Simulation summary

- Ge dangling bond (backed by two Ge and one Si) with N in place of the Ge near the interface of SiO2 on relaxed Si0.25Ge0.75(001), distance from interface 2 into the Si0.25Ge0.75: 0.5 Å: HSE (remark: one site in one model; this method missed its lab check) E(0/-1) − EV, with EV of Si0.25Ge0.75 0.81 eV, E(-1/-2) − EV, with EV of Si0.25Ge0.75 0.82 eV